Within optB88-vdW, Mn2RuPtSb2 (space group Pmn21) (remark: doubtful: it includes the strain energy of another functional's geometry) is found to have a formation energy of 0.1 eV atom⁻¹.